DFT results

gaseous IrO2F2, name: difluorodioxoiridium; ωB97M-V//ωB97X-D3(BJ); change in cation energy upon geometry optimization from the neutral structure -0.36 eV
C2H2* ⟶ CHC* + H* at the Al-terminated (110) facet of γ-phase TiAl; harmonic transition-state theory on rev-vdW-DF2 (remark: this method missed its lab check on barriers); log10 k_fwd (s⁻¹) at 200 °C 9.0; log10 k_fwd (s⁻¹) at 300 °C 9.8; log10 k_fwd (s⁻¹) at 400 °C 10.3; log10 of the reverse reaction rate per site in s⁻¹ at unit coverages and 300 °C 6.0; log10 of the fraction of gas-phase collisions with the surface that lead to reaction at 300 °C 0.0